DFT results

| Crystal | Symmetry | Case | Method | Remark | Result |
|---|---|---|---|---|---|
| CsAgSe4 | P212121 | neutral Se vacancy (next to 2 Ag and 1 Se), 24-atom cell | r²SCAN | - | mean outward shift of the defect site's first shell of neighbours -0.570 Å; largest shift of a host atom 2.182 Å |
| Hf3Zr3TiN8 | R-3m | neutral titanium-on-hafnium antisite defect, 30-atom simulation cell | HSE | - | density of states within about 0.4 eV of the Fermi level 0.190 states/eV per atom |
| Mg2SiO4 | Fd-3m | Co substituting for Si, 1 in 8 | r²SCAN | - | lattice constant a 8.094 Å; mean distance from the doped site to its 4 nearest neighbours 1.806 Å; change in volume per atom 1.198 % |
| L21 NbCo2Al | - | neutral hydrogen in an interstitial position, 32-atom simulation cell | HSE | - | density of states within about 0.4 eV of the Fermi level 0.181 states/eV per atom; net spin moment of the cell 17.01 μB; largest spin moment on one atom 1.458 μB |
| Pd2NiGe4 | R-3m | (11-20) surface, 3.9 Å film | GGA-PBEsol | - | density of states within about 0.2 eV of the Fermi level 0.451 states/eV per atom |
| ordered Hf0.5Zr0.5Si | Amm2 | germanium-for-silicon substitution (next to 4 Hf, 2 Si and 3 Zr), on 1 of 12 sublattice sites | SevenNet-l3i5 (machine-learned potential) | - | substitution energy 0.3 eV |
| SrCuCo2F8 (010) surface | Cmmm | 7.2 Å slab | r²SCAN | doubtful | surface energy 0.4 J/m² |
| Cu2HgSnS4 | I-42m | Pb substituting for Hg, 1 in 4 | GGA-PBEsol | - | computed gap between filled and empty levels 0.000 eV |
| ordered Sc0.5In0.5N (010) surface | Pmc2_1 | 18.3 Å slab | HSE | - | computed smallest direct gap 2.726 eV |
| Te3Se4 | C2/m | neutral Se vacancy (3-fold site), 35-atom cell, Te-rich | rev-vdW-DF2 | doubtful: it includes the strain energy of another functional's geometry | formation energy 1.4 eV |
| ordered In0.125Ga0.875Te0.25Se0.75 | P1 | neutral selenium-on-tellurium antisite defect (next to 1 Ga and 2 In), 32-site supercell, all Δμ = 0 relative to the elemental phases | MACE-MPA-0+D3(BJ) (machine-learned potential) | - | formation energy -0.7 eV |
| ordered LaIr2As0.5P1.5 | P-4m2 | silicon-for-arsenic substitution, on 1 of 4 sublattice sites | PET-MAD-S 1.6 (machine-learned potential) | - | substitution energy -0.7 eV |
| LiPoO2Br (010) surface | P2_1/m | 8.2 Å slab | HSEsol | - | computed smallest direct gap 3.754 eV |
| Na2MgCoF6 | R3 | - | CAM-B3LYP | - | elastic Debye temperature 479.6 K |
| indium vanadate-V (001) surface | - | 7.4 Å slab | PBEsol+U | - | electron affinity 4.7 eV |
| AuCuSn2 | P-1 | - | GGA-PBEsol | - | density of states within about 0.4 eV of the Fermi level 0.342 states/eV per atom |
| SrLaCo (100) surface | Cmcm | 5.9 Å slab | PBEsol+DMFT | - | largest lasting moment of a d shell in the paramagnet 0.421 μB; largest instantaneous moment of a d shell 1.440 μB |
| CuPd15Ag20 | Cm | - | r²SCAN-L | - | density of states within about 0.4 eV of the Fermi level 0.382 states/eV per atom |
| ordered In0.25Ga0.25Al0.5N | P-42c | magnesium-for-indium substitution, on 1 of 4 sublattice sites | GGA-PBEsol | doubtful: the moment doesn't fit the electron count, so bands are partly filled on this k-mesh | net spin moment of the cell 0.731 μB; largest spin moment on one atom 0.119 μB |
| L12 Fe3Pt | - | nickel-for-iron substitution, on 1 of 24 sublattice sites | BEEF-vdW | - | density of states within about 0.4 eV of the Fermi level 1.055 states/eV per atom; spin polarisation near the Fermi level -44.94 %; largest spin moment on one atom 2.682 μB |
| MgGa3 | I4/mmm | neutral vacancy on the magnesium sublattice, 36-site supercell, μ_Mg at the Mg-rich limit | GGA-PBEsol | - | formation energy 0.7 eV |
| HfCoNiSi3 | R3m | neutral Si vacancy (next to 3 Co and 1 Ni), 24-atom cell | BLYP | - | density of states within about 0.4 eV of the Fermi level 0.523 states/eV per atom |
| Y2Pd5Cu5 | Pmmm | zirconium-for-yttrium substitution (18-fold site), on 1 of 4 sublattice sites | r²SCAN+SOC | - | density of states within about 0.4 eV of the Fermi level 0.373 states/eV per atom |
| TlMnVBr6 | P312 | neutral vacancy on the bromine sublattice, 27-site supercell, all Δμ = 0 relative to the elemental phases | MACE-MPA-0 (machine-learned potential) | - | formation energy 1.7 eV |